At the r2SCAN+rVV10 level, the (001) surface of Bi2O2Te in I4/mmm, No. 139 shows a γ_surf of 0.65 J m⁻².

According to HSE, Li2HfTiIr2GeSi in R3m, No. 160 has a calculated band gap Eg of 1.91 eV.

According to r²SCAN, Zr5Te4 in I4/m, No. 87 has an energy width of the hyperbolic regime of 0.00 eV, a chroma of 7, a CIELAB lightness of 70, an a* value of 4, a b* of 6 and a minimum plasma frequency over polarization directions of 2.39 eV.

At the r²SCAN level, MgNbN2 in I41/amd, No. 141 shows a magnetic moment per atom of 0.00 μB/atom.

At the r2SCAN+rVV10 level, InBi3 in P-3m1, No. 164 shows a bulk modulus B0 of 35 GPa.

According to r²SCAN, YGeAsO6 in P312, No. 149 has an E_form of -2.31 eV atom⁻¹.

According to r²SCAN, the (201) surface of Co3PtAl4 in P4/mmm, No. 123 has a work function Φ of 4.91 eV.

According to AMSET without the carriers' screening of phonons (r2SCAN's bands fitted to HSE06's, with spin-orbit coupling), Au3Ge5P6 in I-43m, No. 217 (temperature: 900, bands: hse06, carriers: electrons, doping: 19) has an AMSET thermopower at n = 10¹⁹ cm⁻³ and T = 900 K of -370 μV/K, an AMSET power factor at 900 K and optimal electron doping of 91.8 μW/(cm K²), a maximum n-type power factor along the best axis at 900 K (AMSET) of 91.8 μW/(cm K²), a thermoelectric power factor (PF) anisotropy ratio, best/worst axis, with electron doping optimised for the best axis (AMSET, T = 900 K) of 1.0 and a zT_max (n-type, 900 K, assumed κ_lat) of 3.25.

At the r2SCANh level, HgZn4Si5As10 in P1 shows a calculated band gap with SOC of 1.79 eV, a density of 5.14 g/cm^3 and an E_hull (compound itself excluded from the hull) of 10 meV per atom.

According to r²SCAN, the (10-13) surface of Rb2W3O9(SeO3) in P63, No. 173 has a γ_surf of 0.48 J m⁻².

At the r²SCAN level, Lu3ZrN4 in P63/mmc, No. 194 shows an E_form of -2.01 eV atom⁻¹.

At the r2SCAN+rVV10 level, NaAgZnSiS4 in Pc, No. 7 shows an E_form of -0.86 eV atom⁻¹.

At the r²SCAN level, ordered Hf0.5Zr0.5O2 in P21, No. 4 shows a magnetic moment per atom of 0.00 μB/atom.

At the r²SCAN level, Sr3Co(CN)3 in P63/m shows a phononic thermal conductivity κph parallel to the crystallographic a axis at 300 K from the BTE at the r2SCAN level of 1.73 W m⁻¹ K⁻¹, a lattice thermal cond. κ_latt ∥ b (T = 300 K, r2SCAN, Boltzmann eq.) of 1.73 W m⁻¹ K⁻¹, a r2SCAN BTE lattice thermal conductivity along c at 300 K of 3.30 W m⁻¹ K⁻¹, a Λ at κ_cum/κL = 0.5 (r2SCAN phonon BTE, 300 K) of 24.3 nm, an average lattice thermal conductivity κL at 300 K without isotope scattering (Boltzmann transport equation, r2SCAN) of 2.26 W m⁻¹ K⁻¹ and a relative weight of four-phonon processes in the scattering of heat-conducting phonons at 300 K (r2SCAN Boltzmann transport) of 30.7 %.

According to Boltzmann equation in PET-MAD, on a structure that the potential relaxed and DFT didn't, Lu2HfS5 in C2/m, No. 12 (temperature: 300) has a ratio of coherences' conductivity κC to total lattice thermal conductivity at 300 K (Boltzmann equation, machine-learned force field) of 2.00 %, a 4-phonon scattering normalised by total scattering for heat-transporting modes at 300 K (phonon Boltzmann equation, MLFF) of 7.0 %, a mean free path above which phonons carry half of the heat at 300 K (Boltzmann transport, machine-learned potential) of 62.4 nm, a lattice thermal conductivity along the a axis at 300 K from the Boltzmann transport equation with a machine learning interatomic potential of 2.56 W m⁻¹ K⁻¹, a phononic thermal conductivity κph parallel to the crystallographic b axis at 300 K from the BTE with a machine learning potential (MLP) of 8.77 W m⁻¹ K⁻¹ and a c-axis phonon thermal conductivity κph at T = 300 K (Boltzmann transport equation, MLFF) of 5.60 W m⁻¹ K⁻¹.

At the GGA-PBEsol level, Mo2GaC MAX phase shows a density of 8.73 g/cm^3, an E_hull (compound itself excluded from the hull) of 17 meV per atom and a density of states at the Fermi energy of 0.56 per eV per atom. In the lab, it shows a density of 8.79 g/cm³ (theoretical density from lattice parameters).

According to AMSET without the carriers' screening of phonons (r2SCAN's bands fitted to HSE06's, with spin-orbit coupling), CaLa2C6 in P21/c (temperature: 900, bands: hse06, carriers: electrons, doping: 19) has an AMSET thermopower at n = 10¹⁹ cm⁻³ and T = 900 K of -536 μV/K, an AMSET power factor at 900 K and optimal electron doping of 10.6 μW/(cm K²), a maximum n-type power factor along the best axis at 900 K (AMSET) of 17.0 μW/(cm K²), a thermoelectric power factor (PF) anisotropy ratio, best/worst axis, with electron doping optimised for the best axis (AMSET, T = 900 K) of 3.5 and a zT_max (n-type, 900 K, assumed κ_lat) of 0.70.

At the r2SCAN+rVV10 level, K2SnCl2F2 in Pnma, No. 62 shows a calculated minimum direct band gap of 4.51 eV.

At the r2SCAN+U with the gap of HSE06, with independent particles level, Ca2MgMoO6 in P21/c, No. 14 shows an extinction coefficient k of the film at 248 nm of 1.62 and a film RI at 248 nm of 2.26.

At the r2SCAN+rVV10 level, Zn2InAsSe2 in Imm2, No. 44 shows a magnetic moment per atom of 0.00 μB/atom.

According to r2SCAN+rVV10, CdSiSb2 in P-4m2, No. 115 has a cell volume per atom of 30.1 Å³/atom.

According to r2SCAN with spin-orbit coupling, ordered Ge0.5Si0.5Se in P21/m, No. 11 has an E_inv (r2SCAN, negative for inverted bands) of 0.24 eV.

At the r2SCAN+rVV10 level, Bi2HfO4S in P21/c, No. 14 shows a conduction-band density of states effective mass of 0.37 mₑ, a valence-band DOS effective mass of 4.70 mₑ, a minimum energy separation to the next conduction band for states near the CBM of 0.18 eV, a m*e along the lightest axis of 0.20 mₑ, an abs(Ec↑ − Ec↓) of 0.00 eV and a vertical energy gap from the conduction band edge to the next band up of 0.24 eV.

At the r²SCAN level, KNaCaCuO2 in I-4m2 shows a minimum plasma frequency over polarization directions of 2.39 eV, an intermediate-to-maximum principal plasma frequency ratio of 1, a solar absorptance of a flat surface of 68 %, a luminous transmittance in daylight (10 nm film) of 86 %, a −ε′/ε″ (633 nm) of 1.43 and an optical reflectance for 633 nm light of 60 %.